Calculated properties

- HfPd7 (Fm-3m): r2SCAN meta-GGA (remark: metallic, and in good metals electrons carry most of the heat) B/G 3.09, longitudinal sound velocity 4.64 km/s, v_t 2.21 km/s, mean sound velocity v_m 2.48 km/s, Debye characteristic temperature 297 K, κ_min 0.81 W/m·K
- MgAg2Zn2Ga2 (C2/m): r2SCAN meta-GGA ε_2^inter(3 eV) 12, ε_2^inter(5 eV) 2.5